compound  space group  case  theory  remark  result
titanium vanadium oxide TiVO4  C2221, no. 20  -  r2SCAN+U  not an altermagnet  current spin polarization along the optimal direction 0.00 %; max. AM spin splitting 0.00 eV; average AM spin splitting 0.000 eV
La3FeTl  P63/mmc  -  r2SCAN meta-GGA  -  heat of formation -0.14 eV/atom
Ba3Fe2Sc2GePO5  I4mm  double counting: following, bands: r2scan, kelvin: 600  r2SCAN+DMFT at 600 K, paramagnetic  -  gap in the paramagnetic DMFT spectral function 0.0 eV; long-time local moment from DMFT 1.58 Bohr magnetons; DMFT instantaneous local magnetic moment 2.32 Bohr magnetons
forsterite (magnesium orthosilicate)  Pnma, no. 62  -  the RPA on two polymorphs  -  change in the energy above the starting phase on going from DFT to RPA 0.0 meV/atom; energy above the starting polymorph (RPA) 0.0 meV/atom